Compound & Space group & Theory & Lattice constant a [Å] & Lattice constant c [Å] \\
\hline
AlN$_{4}$ScY$_{2}$ & #111 & DFT (PBEsol) & 4.973 & 4.807 \\